Calculated properties

crystal & symmetry & functional & result \\
\hline
Ni$_3$As & Cmcm, No. 63 & r²SCAN & DOS(E$_F$) 0.70 per eV per atom \\
SrIr2Sn2 & P4/nmm & r²SCAN & DOS at E$_F$ with SOC 0.47 per eV per atom \\
C10H8CdN2O4S & P-421m & r²SCAN+rVV10 & in-plane (ab) electron effective mass 7.2 m_e; electron mass parallel to the c-axis 13 m_e \\
RbPb2PuCl8 & Pmmm & r²SCAN+rVV10 & electron density-of-states effective mass 12 m_e; effective density of states for electrons at T = 300 K 1e+21 per cm³; energy separation to the next conduction band of the same spin 0.03 eV; spin splitting between the conduction band edges 1.25 eV; hole effective mass 9.5 m_e; hole DOS mass m$_{dh}$ 6.2 m_e \\
CuRaO$_2$ & Cmcm, No. 63 & r²SCAN+U & minimum Cu–O interatomic distance 1.88 angstrom; minimum Ra–O interatomic distance 2.76 angstrom \\
Rh5Zn4Ge & P4/mmm & r²SCAN & number of 4p electrons per germanium atom in filled states 2.7; Ge 4p-band center vs. E$_F$ (occupied states) -5.01 eV \\
PdNiMn$_6$N$_2$ & P4/mmm, No. 123 & r²SCAN & avg. Im ε$_{inter}$ for λ from 800 to 2500 nm 27 \\
double perovskite GdSr$_2$SbO$_6$ & - & r²SCAN & Gd quadrupolar coupling constant C$_Q$ (absolute value) 82.3 MHz; frequency of the uppermost Gd NQR line 41.2 MHz; V$_{zz}$(Sb) 0.92 ×10²¹ V/m²; (V$_{xx}$ − V$_{yy}$)/V$_{zz}$ at the Sb site 0.94; Sb quadrupolar coupling constant C$_Q$ (absolute value) 12.1 MHz; frequency of the uppermost Sb NQR line 3.24 MHz \\